At the DFT-HSE06 level, Al substituting for In in BaCu2InS4 (space group I-42m) (1 in 4) shows a substitution energy of -1.42 eV.